- interstitial oxygen near the interface between amorphous HfO2 and the underlying amorphous InGaZn4O7, 1.0 Å into the amorphous InGaZn4O7 from interface 2, bonded to 2 O at charge +2, bonded to 2 Hf + 1 Zn at charge -2: HISS (remark: one site in one model; the defect moves or rebonds away from this site; the same calculation in HSE06 missed its lab check) disproportionation energy U_eff for 2 D^q → D^(q+1) + D^(q−1), q = +1 -0.94 eV
- a Si vacancy near the interface of SiO2 on Si(111), 1.9 Å into the Si from interface 1, at a site bonded to 4 Si: TASK (remark: one site in one model; a nearby site is lower; a lower state of another sort isn't counted; the same calculation in HSE06 missed its lab check) disproportionation energy U_eff for 2 D^q → D^(q+1) + D^(q−1), q = +1 0.19 eV, disproportionation energy U_eff for 2 D^q → D^(q+1) + D^(q−1), q = 0 1.08 eV
- interstitial B near the interface of HfO2/SiO2 on Si(001) (model 2), 0.0 Å into the amorphous SiO2 from interface 3, the second interface of SiO2 with HfO2, bonded to 2 O at charge +3, bonded to 2 Hf + 1 O at charge -1: HSE (remark: one site in one model; includes a wider rearrangement of the stack; the defect moves or rebonds away from this site; not converged with the cell's size; its depth differs with its charge; this method missed its lab check) disproportionation energy U_eff for 2 D^q → D^(q+1) + D^(q−1), q = +2 -1.80 eV, disproportionation energy U_eff for 2 D^q → D^(q+1) + D^(q−1), q = +1 5.10 eV
- an As vacancy near the interface of HfO2 on Ga-terminated GaAs(001), 7.6 Å into the GaAs from interface 1, the upper cation-terminated (001) face of GaAs against HfO2, at a site bonded to 4 Ga: HISS (remark: one site in one model; the same calculation in HSE06 missed its lab check) disproportionation energy U_eff for 2 D^q → D^(q+1) + D^(q−1), q = +2 -0.33 eV, disproportionation energy U_eff for 2 D^q → D^(q+1) + D^(q−1), q = +1 1.09 eV, disproportionation energy U_eff for 2 D^q → D^(q+1) + D^(q−1), q = 0 -0.06 eV
- interstitial Ge defect in the near-interface region of a HfO2/SiO2/Si0.75Ge0.25(001) stack with the Si0.75Ge0.25 strained to match Si, 0.9 Å into the Si0.75Ge0.25 from interface 4, the lower (001) face of Si0.75Ge0.25 against SiO2, bonded to 3 O at charge +2, bonded to 2 Si at charge -1: r²SCAN (remark: one site in one model; the same calculation in HSE06 missed its lab check) disproportionation energy U_eff for 2 D^q → D^(q+1) + D^(q−1), q = 0 2.14 eV, disproportionation energy U_eff for 2 D^q → D^(q+1) + D^(q−1), q = -1 1.00 eV
- V_O defect in the interface region of Al2SiO5 on GaN(0001), 3.3 Å into the amorphous Al2SiO5 from interface 1, the Ga face, (0001), of GaN against Al2SiO5, at a site bonded to 2 Al + 1 Si: HISS (remark: one site in one model; includes a wider rearrangement of the stack; not converged with the cell's size; a lower structure may be missing; the same calculation in HSE06 missed its lab check) disproportionation energy U_eff for 2 D^q → D^(q+1) + D^(q−1), q = +1 -2.83 eV
- V_Ga near the HfO2/GaN(0001) interface, 6.1 Å into the GaN from interface 1, the Ga face, (0001), of GaN against HfO2, at a site bonded to 4 N: HSE (remark: one site in one model; not converged with the cell's size; an unsure charge correction; this method missed its lab check) disproportionation energy U_eff for 2 D^q → D^(q+1) + D^(q−1), q = -1 0.14 eV, disproportionation energy U_eff for 2 D^q → D^(q+1) + D^(q−1), q = -2 0.12 eV
- O at an interstitial site in amorphous In-Zn oxide (In:Zn = 1:1 at. ratio), at a site where it rests at charge 0 as a peroxide ion, with O bonded to Zn at 1.99 Å, Zn at 2.16 Å, In at 2.21 Å, and O bonded to Zn at 2.12 Å, Zn at 2.19 Å, In at 2.30 Å: HISS (remark: a learned potential made the glass; not checked against measurements, and a related check on crystals missed; a single hole may be bound too weakly; one site in one model; includes a lasting rearrangement of the glass) effective correlation energy U_eff -0.72 eV
- H interstitial close to the Si(111)/Si3N4 interface, 0.9 Å into the amorphous Si3N4 from interface 1, bonded to 1 N at charge +1, bonded to 1 N at charge -1: HISS (remark: one site in one model; the H stays a proton, with its electrons on the stack's own atoms; the same calculation in HSE06 missed its lab check) disproportionation energy U_eff for 2 D^q → D^(q+1) + D^(q−1), q = 0 -0.91 eV
- interstitial oxygen near the interface between amorphous ZrO2 and the underlying amorphous Al2O3, 4.4 Å into the amorphous ZrO2 from interface 2, bonded to 2 O + 1 Zr at charge +2, bonded to 3 Zr at charge -2: TASK (remark: one site in one model; the same calculation in HSE06 missed its lab check) disproportionation energy U_eff for 2 D^q → D^(q+1) + D^(q−1), q = +1 0.83 eV, disproportionation energy U_eff for 2 D^q → D^(q+1) + D^(q−1), q = 0 0.78 eV
- V_Ge near the SiO2/Si0.25Ge0.75(001) interface (Si0.25Ge0.75 strain-relaxed), 6.1 Å into the Si0.25Ge0.75 from interface 2, at a site bonded to 3 Ge + 1 Si: HSE (remark: one site in one model; not converged with the cell's size; this method missed its lab check) disproportionation energy U_eff for 2 D^q → D^(q+1) + D^(q−1), q = 0 0.32 eV
- near-interface Si vacancy at nitrided SiO2 on the polar faces of 4H-SiC, 3.8 Å into the 4H-SiC from interface 2, the C face, (000-1), of 4H-SiC against nitrided SiO2, at a site bonded to 4 C: r²SCAN (remark: one site in one model; the defect moves or rebonds away from this site; its rebonding leaves an atom further out short of a bond; the same calculation in HSE06 missed its lab check) disproportionation energy U_eff for 2 D^q → D^(q+1) + D^(q−1), q = +1 0.92 eV, disproportionation energy U_eff for 2 D^q → D^(q+1) + D^(q−1), q = 0 -0.63 eV
- In vacancy near the In-terminated InP(001)/Al2O3 interface, 0.2 Å into the InP from interface 1, the upper cation-terminated (001) face of InP against Al2O3, at a site bonded to 3 O + 2 P: TASK (remark: one site in one model; includes a wider rearrangement of the stack; not converged with the cell's size; a charge may be bound only by the small cell; the same calculation in HSE06 missed its lab check) disproportionation energy U_eff for 2 D^q → D^(q+1) + D^(q−1), q = -1 -1.23 eV, disproportionation energy U_eff for 2 D^q → D^(q+1) + D^(q−1), q = -2 1.52 eV
- oxygen vacancy near the a-ZrO2/a-SiO2 interface, 5.7 Å into the amorphous ZrO2 from interface 2, at a site bonded to 3 Zr: r²SCAN (remark: one site in one model; a lower structure may be missing; the same calculation in HSE06 missed its lab check) disproportionation energy U_eff for 2 D^q → D^(q+1) + D^(q−1), q = +1 0.10 eV
- H interstitial close to the Ge(110)/GeO2 interface, 2.4 Å into the Ge from interface 2, bonded to 2 Ge at charge +1, bonded to 1 Ge at charge -1: HISS (remark: one site in one model; the same calculation in HSE06 missed its lab check) disproportionation energy U_eff for 2 D^q → D^(q+1) + D^(q−1), q = 0 -0.60 eV
- Si vacancy near the interface of an Al2O3 layer on 4H-SiC(0001), 5.9 Å into the 4H-SiC from interface 1, the Si face, (0001), of 4H-SiC against Al2O3, at a site bonded to 4 C: r²SCAN (remark: one site in one model; the same calculation in HSE06 missed its lab check) disproportionation energy U_eff for 2 D^q → D^(q+1) + D^(q−1), q = -2 0.31 eV, disproportionation energy U_eff for 2 D^q → D^(q+1) + D^(q−1), q = -3 0.48 eV
- Si vacancy near the interface of a pseudomorphic Ge layer grown on Si(001), 3.4 Å into the Si from interface 1, at a site bonded to 4 Si: r²SCAN (remark: one site in one model; a nearby site is lower; a lower state of another sort isn't counted; the defect moves or rebonds away from this site; the same calculation in HSE06 missed its lab check) disproportionation energy U_eff for 2 D^q → D^(q+1) + D^(q−1), q = 0 0.29 eV, disproportionation energy U_eff for 2 D^q → D^(q+1) + D^(q−1), q = -1 0.03 eV
- oxygen vacancy near the a-Al2O3/a-SiO2 interface, 3.2 Å into the amorphous Al2O3 from interface 2, at a site bonded to 3 Al: HSE (remark: one site in one model; not converged with the cell's size; this method missed its lab check) disproportionation energy U_eff for 2 D^q → D^(q+1) + D^(q−1), q = 0 2.56 eV
- germanium vacancy (V_Ge) near the interface of SiO2 with (110)-oriented Si0.75Ge0.25 biaxially strained to match silicon, 4.8 Å into the Si0.75Ge0.25 from interface 1, at a site bonded to 1 Ge + 3 Si: TASK (remark: one site in one model; a nearby site is lower; a lower state of another sort isn't counted; the carrier is trapped on other atoms nearby; the same calculation in HSE06 missed its lab check) disproportionation energy U_eff for 2 D^q → D^(q+1) + D^(q−1), q = 0 0.71 eV, disproportionation energy U_eff for 2 D^q → D^(q+1) + D^(q−1), q = -1 0.21 eV
- oxygen interstitial close to the SiO2/Si3N4 interface, 1.4 Å into the amorphous Si3N4 from interface 2, bonded to 2 Si at charge +2, bonded to 2 Si at charge -2: TASK (remark: one site in one model; its depth differs with its charge; the same calculation in HSE06 missed its lab check) disproportionation energy U_eff for 2 D^q → D^(q+1) + D^(q−1), q = -1 -0.65 eV
- V_Ga close to the coherent Al0.5Ga0.5N/GaN(0001) heterointerface, Al0.5Ga0.5N strained to GaN, 3.6 Å into the GaN from interface 1, the Ga face, (0001), of GaN against Al0.5Ga0.5N, at a site bonded to 4 N: TASK (remark: one site in one model; the defect moves or rebonds away from this site; a broken-symmetry spin state; the same calculation in HSE06 missed its lab check) disproportionation energy U_eff for 2 D^q → D^(q+1) + D^(q−1), q = +2 -0.76 eV, disproportionation energy U_eff for 2 D^q → D^(q+1) + D^(q−1), q = +1 0.38 eV
- interstitial oxygen near the interface between amorphous HfO2 and the underlying amorphous InGa3Zn2O8, 0.1 Å into the amorphous HfO2 from interface 2, bonded to 1 Hf + 2 O at charge +2, bonded to 2 Hf + 1 In at charge -2: TASK (remark: one site in one model; not converged with the cell's size; the same calculation in HSE06 missed its lab check) disproportionation energy U_eff for 2 D^q → D^(q+1) + D^(q−1), q = -1 -0.47 eV
- interstitial oxygen near the interface between amorphous HfO2 and the underlying amorphous InGaZnO4, 0.8 Å into the amorphous HfO2 from interface 2, bonded to 1 Hf + 1 In + 1 O at charge 0, bonded to 3 Hf + 1 In at charge -2: TASK (remark: one site in one model; not converged with the cell's size; the same calculation in HSE06 missed its lab check) disproportionation energy U_eff for 2 D^q → D^(q+1) + D^(q−1), q = -1 -0.07 eV
- N substituting for O near the a-HfO2/a-In3GaZn2O8 interface, 0.5 Å into the amorphous In3GaZn2O8 from interface 1, at a site bonded to 1 Ga + 1 Hf + 1 Zn: HSE (remark: one site in one model; includes a wider rearrangement of the stack; this method missed its lab check) disproportionation energy U_eff for 2 D^q → D^(q+1) + D^(q−1), q = 0 0.59 eV
- Ge3≡Ge• dangling bond near the SiO2/Ge(001) interface, 0.7 Å into the Ge from interface 1: HISS (remark: one site in one model; the same calculation in HSE06 failed its lab check on Si and SiC) disproportionation energy U_eff for 2 D^q → D^(q+1) + D^(q−1), q = 0 0.55 eV
- interstitial O in a non-crystalline In-Ga-Zn mixed oxide (In:Ga:Zn = 1:4:1 by moles of metal), at a site where it rests at charge 0 as a peroxide ion, with O bonded to Ga at 1.94 Å, In at 2.22 Å, and O bonded to Ga at 1.93 Å, Ga at 2.27 Å: HSE06 (relaxed in HSE06) (remark: a learned potential made the glass; not checked against measurements, and a related check on crystals missed; one site in one model; a lower form of another sort isn't counted) effective correlation energy U_eff -0.58 eV
- O vacancy near the interface of orthorhombic HfO2(100) on amorphous SiO2, 4.5 Å into the orthorhombic HfO2 from interface 2, at a site bonded to 3 Hf: HSE (remark: one site in one model; this method missed its lab check) disproportionation energy U_eff for 2 D^q → D^(q+1) + D^(q−1), q = +1 0.50 eV, disproportionation energy U_eff for 2 D^q → D^(q+1) + D^(q−1), q = 0 1.30 eV, disproportionation energy U_eff for 2 D^q → D^(q+1) + D^(q−1), q = -1 -0.01 eV